r2SCAN gives CuAl2 (I4/mmm) a reflectance (450 nm) of 76 %, a reflectance (550 nm) of 74 %, a reflectance (633 nm) of 83 % and a reflectance (650 nm) of 84 %.
r2SCAN gives La8IrAl2 (C2/m) a reflectance (450 nm) of 61 %, a reflectance (550 nm) of 62 %, a reflectance (633 nm) of 62 % and a reflectance (650 nm) of 62 %.
r2SCAN predicts that Pd₂NiNb (Pmmn) has a reflectance (450 nm) of 60 %, a reflectance (550 nm) of 59 %, a reflectance (633 nm) of 60 % and a reflectance (650 nm) of 60 %.
r2SCAN+rVV10 predicts that Bi₂SnCd (I-42d) has a reflectance (450 nm) of 41 %, a reflectance (550 nm) of 42 %, a reflectance (633 nm) of 38 % and a reflectance (650 nm) of 38 %.
r2SCAN+rVV10 predicts that AgIn3Sn2Se8 (R3m) has a reflectance (450 nm) of 29 %, a reflectance (550 nm) of 28 %, a reflectance (633 nm) of 26 % and a reflectance (650 nm) of 26 %.
r2SCAN gives ordered BaZn₃Ga₀.₅Al₀.₅ (C2/m) a reflectance (450 nm) of 59 %, a reflectance (550 nm) of 60 %, a reflectance (633 nm) of 59 % and a reflectance (650 nm) of 59 %.
r2SCAN gives Sn₃Ca₄Sr₃N₂ (Cmmm) a reflectance (450 nm) of 36 %, a reflectance (550 nm) of 37 %, a reflectance (633 nm) of 37 % and a reflectance (650 nm) of 37 %.
r2SCAN gives PtRhY₂ (Fm-3m) a reflectance (450 nm) of 37 %, a reflectance (550 nm) of 45 %, a reflectance (633 nm) of 56 % and a reflectance (650 nm) of 59 %.
r2SCAN predicts that IrTi₆C₄ (Cmcm) has a reflectance (450 nm) of 49 %, a reflectance (550 nm) of 50 %, a reflectance (633 nm) of 48 % and a reflectance (650 nm) of 49 %.
r2SCAN predicts that PbPtLuLi (F-43m) has a reflectance (450 nm) of 63 %, a reflectance (550 nm) of 50 %, a reflectance (633 nm) of 50 % and a reflectance (650 nm) of 49 %.
r2SCAN gives Cu₉Sc₂Ca (R-3m) a reflectance (450 nm) of 51 %, a reflectance (550 nm) of 63 %, a reflectance (633 nm) of 68 % and a reflectance (650 nm) of 69 %.
r2SCAN gives AlZn₂Pt₈ (C2/m) a reflectance (450 nm) of 60 %, a reflectance (550 nm) of 64 %, a reflectance (633 nm) of 65 % and a reflectance (650 nm) of 65 %.
r2SCAN predicts that NbTi₂HfC₄ (P2/m) has a reflectance (450 nm) of 45 %, a reflectance (550 nm) of 44 %, a reflectance (633 nm) of 42 % and a reflectance (650 nm) of 41 %.
r2SCAN gives Ni₂LaGe₃ (I4/mmm) a reflectance (450 nm) of 44 %, a reflectance (550 nm) of 45 %, a reflectance (633 nm) of 47 % and a reflectance (650 nm) of 48 %.
r2SCAN predicts that Hf2TaC2 (C2/c) has a reflectance (450 nm) of 42 %, a reflectance (550 nm) of 43 %, a reflectance (633 nm) of 46 % and a reflectance (650 nm) of 46 %.
r2SCAN gives TiZr₂ (Pnma) a reflectance (450 nm) of 57 %, a reflectance (550 nm) of 63 %, a reflectance (633 nm) of 63 % and a reflectance (650 nm) of 63 %.
r2SCAN gives RhCuGa4 (I41/amd) a reflectance (450 nm) of 56 %, a reflectance (550 nm) of 56 %, a reflectance (633 nm) of 70 % and a reflectance (650 nm) of 73 %.
r2SCAN+rVV10 gives ordered Ba₀.₅Sr₀.₅Cu (P6₃mc) a reflectance (450 nm) of 42 %, a reflectance (550 nm) of 57 %, a reflectance (633 nm) of 72 % and a reflectance (650 nm) of 71 %.
r2SCAN predicts that RhNi₂MgB (P4/mmm) has a reflectance (450 nm) of 53 %, a reflectance (550 nm) of 60 %, a reflectance (633 nm) of 66 % and a reflectance (650 nm) of 68 %.
r2SCAN gives Sr2AgGe2Si (Fmmm) a reflectance (450 nm) of 47 %, a reflectance (550 nm) of 43 %, a reflectance (633 nm) of 40 % and a reflectance (650 nm) of 39 %.
r2SCAN gives ZrHfN (P3m1) a reflectance (450 nm) of 43 %, a reflectance (550 nm) of 46 %, a reflectance (633 nm) of 47 % and a reflectance (650 nm) of 47 %.
r2SCAN predicts that Mg4Ga2Bi (I-4m2) has a reflectance (450 nm) of 66 %, a reflectance (550 nm) of 61 %, a reflectance (633 nm) of 62 % and a reflectance (650 nm) of 62 %.
r2SCAN+rVV10 predicts that La₈As₄PS₃ (R-3m) has a reflectance (450 nm) of 29 %, a reflectance (550 nm) of 28 %, a reflectance (633 nm) of 25 % and a reflectance (650 nm) of 24 %.
r2SCAN predicts that Zr2AgAl (I4/mmm) has a reflectance (450 nm) of 46 %, a reflectance (550 nm) of 46 %, a reflectance (633 nm) of 46 % and a reflectance (650 nm) of 46 %.